## (Zn, Si)-codoped w-Al<sub>0.75</sub>Sc<sub>0.25</sub>N with Zn on 8.33% and Si on 8.33% of cation sites, zero pressure, one Al<sub>28</sub>Sc<sub>12</sub>Si<sub>4</sub>Zn<sub>4</sub>N<sub>48</sub> SQS
r²SCAN results
remark: not checked against measurements
unit-cell parameter a: 3.221 Å
c-axis length: 5.018 Å

## Nb4CoSi (P4/mcc)
r²SCAN results
a-axis lattice constant: 6.183 Å
unit cell dimension c: 5.002 Å

## polar orthorhombic (Pca21) Hf0.5Zr0.5O2 with Sc on 6.25% of the cation sites and F on 3.12% of the anion sites, stress-free, one quasi-random Hf15Zr15Sc2O62F2 cell
LDA results
remark: not checked against measurements
unit-cell parameter a: 5.193 Å
cell parameter b: 4.994 Å
c-axis length: 5.018 Å

## tetragonal YC2 (I4/mmm)
r²SCAN results
a-axis lattice constant: 3.676 Å
unit cell dimension c: 6.184 Å
observed: a = 3.663, c = 6.171 Å (tetragonal)

## Ca-doped polar orthorhombic HfO<sub>2</sub> (Pca2₁) with Ca on 3.12% of cation sites and charge-compensating vacancies on 1.56% of O sites, (111) film, equibiaxial strain -3%, one SQS realization, cell contents Hf<sub>31</sub>CaO<sub>63</sub>
LDA results
remark: not checked against measurements
unit-cell parameter a: 5.120 Å
cell parameter b: 4.933 Å
c-axis length: 4.972 Å

## B-substituted GaN in the zinc blende structure, with a B cation site fraction of 12.5%, zero pressure, one Ga<sub>42</sub>B<sub>6</sub>N<sub>48</sub> SQS
r²SCAN+rVV10 results
remark: not checked against measurements
unit-cell parameter a: 4.380 Å

## Al<sub>2</sub>CNb<sub>3</sub> (P4<sub>1</sub>32)
r²SCAN results
a-axis lattice constant: 7.096 Å

## layered hexagonal (held flat) AlN with Lu on 8.33% of the cation sites, clamped to the wurtzite phase's (0001) plane at +2% biaxial strain, one quasi-random Al44Lu4N48 cell
r²SCAN+rVV10 results
remark: not checked against measurements
unit-cell parameter a: 3.220 Å
c-axis length: 4.371 Å